Crystal	Symmetry	Functional	Directionally averaged hole effective mass (harmonic mean) [m0]
GaAl6NAs6	Cm, no. 8	r2SCAN meta-GGA	0.349